Computed values

TaCl5 adsorbed on amorphous HfO2 with 6.7 F per nm², molecular adsorbate, areal density 0.84 nm⁻² / r²SCAN+rVV10 (remark: one small patch, and a learned potential made the glass; the surface is metastable, as it has a lower form) / shortest Cl-Hf bond length between adsorbate and surface 2.74 Å / shortest Ta-F bond length between adsorbate and surface 2.04 Å / largest Δd(Ta-Cl) on adsorption 0.185 Å